Calculated properties

r2SCAN predicts that an O atom (bonded to 1 In and 2 Ga at 1.81 to 2.15 Å) in glassy InGaZnO$_{4}$ (melt-quench model no. 4, without defects) (remark: such values missed their lab check; a learned potential made the glass) has a ¹⁷O quadrupole coupling constant (C_Q) of 5.30 MHz and an asymmetry η$_{Q}$ of the quadrupole coupling tensor of 0.50.